Computed values

1. LiPt (space group P-6m2), neutral Pt vacancy, 36-atom cell, Pt-rich: PET-OMAD-S (machine-learned potential) formation energy 2.54 eV
2. Al2 As1 In2 Sb3 (space group Pm), neutral aluminum-site vacancy (site 1 of 4), 32-atom cell, from the pure elements: MACE-MPA-0+D3(BJ) (machine-learned potential) formation energy 1.39 eV
3. wurtzite AlAs, neutral arsenic-site vacancy, 36-atom cell, As-rich: PBEsol formation energy 3.68 eV
4. Al1 In1 N1 Sb1 (space group R3m), neutral antimony-site vacancy, 28-atom cell, from the pure elements: PBEsol formation energy 0.33 eV